copper [Fm-3m], Si-F complex formed by replacing two Cu atoms with one Si and one F, 108-site supercell, 3.08 Å apart, on lattice sites 2.53 Å apart, sharing no host neighbours | r²SCAN | relaxation volume difference ΔΩ_rel (pair minus sum of isolated defects) 0.1 Å^3 | maximum host-atom displacement 0.11 angstrom | QTAIM atomic charge q(Si) 0.11 e | minimum Si-Cu distance 2.48 angstrom | displacement of Si from the ideal lattice site 0.05 angstrom | QTAIM atomic charge q(F) -0.75 e